Simulation summary

* Rh5Co (P-3m1, #164): PET-OMat-S (machine-learned potential) (remark: without LO-TO splitting) highest optical phonon frequency at Γ 249 1/cm
* Sr2Ru2As2N (C2/m, #12), Sb substitutional on As (Sb_As), substituted fraction x = 1/8: TM (remark: doubtful: it includes the strain energy of another functional's geometry) substitution energy E_sub 0.64 eV
* Na2LiRhCl6 (R3), neutral Na vacancy (site 1 of 2), 30-atom cell: DD-RSH-CAM calculated occupied-unoccupied gap 3.380 eV, cell spin magnetic moment 1 Bohr magnetons, maximum local spin moment 0.912 Bohr magnetons
* YPd2Al (P63/mmc, #194), neutral Al antisite on the Y site (Al_Y), 32-atom cell, chemical potentials of the pure elements: AM05 (remark: doubtful: it includes the strain energy of another functional's geometry) E_form 1.51 eV
* Pd6In5Sn3 (Cm, #8): r²SCAN mean atomic volume 21.1 Å³/atom
* FeNi5 (P4/mmm), (110) surface, 6.9 Å film: SOGGA net magnetic moment μ 0.99 μB/atom
* (11-20)-oriented Sc2Au4ZnGa surface (R-3m, #166), film thickness 6.9 Å: GGA-PBEsol surface formation energy 1.16 J m⁻²
* CeSbTe (P4/nmm), (001) surface, 9.0 Å film: SevenNet-0 (machine-learned potential) surface formation energy 0.26 J m⁻²